At the HISS level, O vacancy with added Cl near the amorphous SiO2/amorphous InGaZnO4 interface (model 2) (a-InGaZnO4 side of interface 1, d = 3.2 Å) (remark: one site in one model; not checked against measurements) shows an energy released on binding a free Cl atom, with the defect in charge state +1 both before and after of 3.81 eV and an energy required to remove the Cl atom to a free atom, with the Fermi level at the CBM of amorphous InGaZnO4 of 2.90 eV. At the r2SCAN+rVV10 level, the band of the bend of OH bonded to Si (mixed with the rock of CH3 bonded to N; the higher in wavenumber of 2 such; one mode per cell) at the reacting site before the step O-Hf(C5H5)(NMe2)2* → O-HfH(C5H5)(NMe2)* + MeN=CH2 (earlier: HfCp(NMe2)3 binds at O-H and loses NMe2 as HNMe2) on α-cristobalite SiO2(101) slab bearing 4.9 single silanols (≡Si-OH) per square nanometer of surface (simulation cell of 1.6 nm²) (remark: not checked against measurements) shows an infrared band strength per cell for out-of-plane polarisation of 50 km/mol. At the r2SCAN on r2SCAN+rVV10 geometries level, a surface Zn atom (bonded to 3 O, and to N of the adsorbate; 0.7 Å below the adsorbate-free surface's top heavy atom) beside the adsorbed product of the step O-H* + Zr(NMe2)4 → O-Zr(NMe2)3* + HNMe2 on hydroxylated (0001) slab of wurtzite ZnO (bridging OH: 5.6 nm⁻²) (θ = 0.92 nm⁻²) (remark: the slab has an unscreened polarization field; the product may have lower forms) shows a ground-state Bader charge of Zn of 1.33 e and a final-state Bader charge of Zn, including the core-hole charge of 1.87 e. At the DFT (PBEsol) level, Bi 3-atom cluster on dimerized Si(100)-(2×1) carrying a single H on every dimer atom (without surface reaction) (remark: the same calculation in r2SCAN+rVV10 missed its lab check; rests on an intact structure that is metastable against reacting with the surface) shows an energy of the heaped or upright form less the flat-lying form of -0.07 eV.